Simulation summary

AuCuGaTi (space group F-43m) was studied in r2SCAN, where its N(EF) including spin-orbit coupling equals 0.45 per eV per atom.
Within r2SCAN, NbNiRhV (space group Pmmm) is found to have a V quadrupolar coupling constant CQ (absolute value) of 0.869 MHz, a V NQR frequency ν_NQR (highest line) of 0.179 MHz, an EFG Vzz (Ni) of -1.36 ×10²¹ V/m², an EFG asymmetry (Ni) of 0.10, a Ni quadrupolar coupling constant CQ (absolute value) of 5.31 MHz and a Ni NQR frequency ν_NQR (highest line) of 2.66 MHz.
Within r2SCAN+rVV10, GeSb2Sn (space group R-3m) is found to have a ħω_p of 9.25 eV, a √⟨v_F²⟩ of 13.8 ×10⁵ m/s, a λ × ρ0 of 8.33 ×10⁻¹⁶ Ω m², a lowest plasma frequency ωp of 9.21 eV, a maximum plasma energy ħω_p of 9.27 eV and a ρ0λ along the best axis of 8.28 ×10⁻¹⁶ Ω m².
AuCuSi2 (space group P2/m) was studied in r2SCAN, where its ε2 at 3 eV excluding the intraband (Drude) term equals 15 and its ε2 at 5 eV excluding the intraband (Drude) term equals 8.8.
Within r2SCAN, AlMg3Ni4 (space group P4/mmm) is found to have a mean atoms-in-molecules (AIM) basin volume for Mg of 5.4 Å3, a mean atoms-in-molecules (AIM) basin volume for Ni of 20.9 Å3 and a mean atoms-in-molecules (AIM) basin volume for Al of 6.0 Å3.
Al3Ge2Y2 (space group C2/m) was studied in r2SCAN, where its C_abs/V of a small sphere in water (400–700 nm) equals 11 μm²/μm³ and its C_abs/V of a small sphere in water (700–1350 nm) equals 4.4 μm²/μm³.
Within r2SCAN, Co3CrSc2 (space group P6_3/mmc) is found to have an incompressibility of 111 GPa.
Within r2SCAN+rVV10, Au3SbSn (space group P2_1/m) is found to have an Au 5d partial density of states at the Fermi level per eV per Au atom of 0.085, a Sn 5s partial density of states at the Fermi level per eV per Sn atom of 0.065, a Sn 5p partial density of states at the Fermi level per eV per Sn atom of 0.44, a Sb 5s partial density of states at the Fermi level per eV per Sb atom of 0.027 and a Sb 5p partial density of states at the Fermi level per eV per Sb atom of 0.39.